DFT results

[r2SCAN meta-GGA] Ru2SbAs3 [#6]: average volume per atom = 18.0 Å³ per atom
[r2SCAN meta-GGA] Pt2NbAl intermetallic [#123]: free-carrier plasma frequency = 5.61 eV, rms electron group velocity at EF = 5.68 ×10⁵ m/s, λ × ρ0 = 9.59 ×10⁻¹⁶ Ω m², ħω_p,min = 4.74 eV, maximum Drude plasma frequency = 6.00 eV, ρ × λ (best axis) = 8.28 ×10⁻¹⁶ Ω m²
[r2SCAN+U] MgMnP2O7 [#14]: NN P–O separation = 1.50 Å, NN Mg–O separation = 1.96 Å, NN Mn–O separation = 2.11 Å
[r2SCAN meta-GGA] vanadium chromium silicide (VCrSi4) [#12]: total magnetic moment per atom = 0.00 μB per atom
[r2SCAN meta-GGA] uranium iridium boride (UIr3B2) [#191]: formation enthalpy = -0.61 eV/atom
[r2SCAN+rVV10] strontium calcium sulfide (Sr2CaS3) [#71]: calculated band gap = 2.80 eV
[HSE06 hybrid DFT] rubidium silver vanadium bromide (Rb3Ag2VBr9) [#164]: maximum absolute local magnetic moment on V (atomic-sphere integration) = 1.88 μB, maximum absolute local magnetic moment on Ag (atomic-sphere integration) = 0.15 μB, maximum absolute local magnetic moment on Br (atomic-sphere integration) = 0.15 μB
[r2SCAN+rVV10] cesium thallium silver bromide (Cs2TlAgBr4) [#63]: average Bader volume of Cs = 39.2 Å^3, average Bader volume of Tl = 32.1 Å^3, average Bader volume of Ag = 21.4 Å^3, average Bader volume of Br = 39.9 Å^3